Within r²SCAN, ScZn4Al intermetallic (space group C2/m) is found to have an orbital-resolved DOS at EF for Sc 3d (eV⁻¹ per Sc atom) of 0.76, an orbital-resolved DOS at EF for Zn 3d (eV⁻¹ per Zn atom) of 0.009 and an orbital-resolved DOS at EF for Al 3p (eV⁻¹ per Al atom) of 0.27.

Within r²SCAN, HfTiP2 (space group P63mc) is found to have a shear modulus μ of 95.8 GPa, an E-modulus of 236 GPa, a Poisson's ratio (μ) of 0.23, a density of 7.15 g/cm3, an inverse volume compressibility of 146 GPa and an A^U of 0.47.